Calculations on BiOCl(001) (P4/nmm) with a PdS2(001) (Pbca) overlayer with r²SCAN+rVV10 with HSE06 band edges (remark: this method missed its lab check) yield a CBM of PdS2 relative to BiOCl of 0.36 eV.
With r²SCAN+SOC, we obtain for Y3Mn3S8 [R-3m, No. 166] a MAE/V of -0.014 MJ/m³ and a MCA energy of -0.0094 meV per magnetic atom.
With r²SCAN+U+rVV10, we obtain for MnOF2 [P-1, No. 2] an effective mass of holes at 2° to the b-axis of 17 m0.
Calculations on SrPdAsO6 [P312, No. 149] with hybrid DFT (HSE06) yield a maximum absolute site-projected moment within Pd spheres of 0.25 μ_B and a maximum absolute site-projected moment within O spheres of 0.23 μ_B.